binary-encounter-Bethe (BEB) theory on Hartree-Fock orbitals with an ωB97M-V threshold gives gaseous Nb(NtBu)Br2 (name: dibromo(tert-butylimido)niobium) (remark: not checked against measurements; Hartree-Fock's electronic state may differ from DFT's) a total electron-impact ionization cross section at 8 eV of 0.00807 Å², a total electron-impact ionization cross section at 10 eV of 0.450 Å², a total electron-impact ionization cross section at 12 eV of 1.20 Å², a total electron-impact ionization cross section at 15 eV of 4.11 Å², a total electron-impact ionization cross section at 20 eV of 9.81 Å² and a total electron-impact ionization cross section at 30 eV of 17.4 Å². binary-encounter-Bethe (BEB) theory on Hartree-Fock orbitals with an ωB97M-V threshold gives gaseous TiCp (name: (cyclopentadienyl)titanium) (remark: not checked against measurements; Hartree-Fock's electronic state may differ from DFT's; a ground state's spin is unsure) a total electron-impact ionization cross section at 8 eV of 1.39 Å², a total electron-impact ionization cross section at 10 eV of 2.45 Å², a total electron-impact ionization cross section at 12 eV of 3.76 Å², a total electron-impact ionization cross section at 15 eV of 5.37 Å², a total electron-impact ionization cross section at 20 eV of 8.22 Å² and a total electron-impact ionization cross section at 30 eV of 12.1 Å².